{"formula": "amorphous In-Mg oxide (In:Mg = 5:1)", "xc": "DFT-HSE06", "remark": "a learned potential made the glass; not checked against measurements", "share of the lowest empty state on In [%]": 43, "share of the lowest empty state on Mg [%]": 4, "share of the lowest empty state on O [%]": 53}
{"formula": "amorphous In_4Ga_1Sn_1O_x", "xc": "DFT-HSE06", "remark": "a learned potential made the glass; not checked against measurements", "share of the lowest empty state on In [%]": 35, "share of the lowest empty state on Ga [%]": 5, "share of the lowest empty state on Sn [%]": 7, "share of the lowest empty state on O [%]": 53}
{"formula": "amorphous In_1Zn_5O_x", "xc": "DFT-HSE06", "remark": "a learned potential made the glass", "share of the lowest empty state on In [%]": 13, "share of the lowest empty state on Zn [%]": 42, "share of the lowest empty state on O [%]": 45}
{"formula": "amorphous InGaZnO4 of low density (4.75 g/cm³)", "xc": "DFT-HSE06", "remark": "a learned potential made the glass", "share of the lowest empty state on In [%]": 23, "share of the lowest empty state on Ga [%]": 11, "share of the lowest empty state on Zn [%]": 14, "share of the lowest empty state on O [%]": 52}
{"formula": "amorphous In_2Ga_1Zn_3O_x", "xc": "DFT-HSE06", "remark": "a learned potential made the glass", "share of the lowest empty state on In [%]": 23, "share of the lowest empty state on Ga [%]": 6, "share of the lowest empty state on Zn [%]": 22, "share of the lowest empty state on O [%]": 49}
{"formula": "amorphous In_5Hf_1O_x", "xc": "DFT-HSE06", "remark": "a learned potential made the glass; not checked against measurements", "share of the lowest empty state on In [%]": 42, "share of the lowest empty state on Hf [%]": 2, "share of the lowest empty state on O [%]": 55}